First-principles data

[r2SCAN meta-GGA] BeSiSbP [Cc, monoclinic]: bulk elastic modulus = 78 GPa
[r²SCAN with independent particles and HSE06's gap, at long wavelengths] TiSn2O4 [P42/mbc], gap: HSE06, wavelength: 589, thickness: 500: zero-frequency IPA refractive index n(0) = 2.45, static birefringence Δn (IPA) = 0.039
[r2SCAN meta-GGA] uranyl divanadate [P2_1/c, monoclinic], (100) surface: surface formation energy = 0.30 J/m2
[r2SCAN meta-GGA] magnesium zinc telluride (MgZnTe2) [P-4m2, tetragonal]: ρ_calc = 4.60 g/cm³, E_hull (compound itself excluded from the hull) = 20 meV/atom, cohesive energy E_c = 2.73 eV per atom
[HSE06 hybrid DFT] mercury zinc telluride (Hg2ZnTe3) [Cc, monoclinic]: calculated direct band gap = 0.66 eV
[r2SCAN meta-GGA] intermetallic Pt2AuZn4 [R-3m, rhombohedral]: calculated E_g = 0.00 eV
[r2SCAN meta-GGA] intermetallic CaAg4Al8 [I4/mmm, tetragonal]: G-modulus = 51 GPa, modulus of elasticity = 129 GPa
[r²SCAN+rVV10] intermetallic PdInSn2 [P4/mmm, tetragonal]: net magnetic moment μ = 0.00 Bohr magnetons per atom
[HSE06 hybrid DFT] SnCdCu2Te3Se [Cm, monoclinic]: net magnetic moment μ = 0.00 Bohr magnetons per atom
[r²SCAN+rVV10] pseudobrookite-type aluminium titanate: bulk elastic modulus = 206 GPa
[HSE06 with spin-orbit coupling] BiSrS2F [P4/nmm, tetragonal]: E_inv (HSE06, negative for inverted bands) = 4.39 eV, HSE06+SOC band gap = 0.70 eV, HSE06 topological band gap = 0.00 eV
[r2SCAN meta-GGA] ThCo3B2 [P6/mmm], no spin: mean atomic volume = 11.3 Å³/atom
[r²SCAN+rVV10] lead titanium oxide (Pb3TiO5) [P2_1, monoclinic]: bulk elastic modulus = 31 GPa
[r²SCAN+rVV10] RbAlF4 [P-62m]: net magnetic moment μ = 0.00 Bohr magnetons per atom
[r²SCAN, harmonic] WC-type molybdenum monocarbide: lowest optical phonon frequency ω_opt(Γ) in r2SCAN (< 0 if imaginary) = 514 cm^-1, highest q = 0 phonon frequency from the analytic part of the r2SCAN dynamical matrix = 605 cm^-1, ω_min at cell-doubling q-points (r2SCAN, negative if imaginary) = 218 cm^-1, largest imaginary phonon frequency (r2SCAN, given as negative, 0 if none) = 0 cm^-1, max. phonon freq. (r2SCAN) = 721 cm^-1, avg. phonon freq. (DFT, r2SCAN) = 436 cm^-1
[HSE06 hybrid DFT] magnesium beryllium telluride (MgBe2Te3) [Cc, monoclinic]: highest principal lattice thermal conductivity at room temperature from the Peierls–Boltzmann equation with the HSE06 hybrid functional = 16.72 W m⁻¹ K⁻¹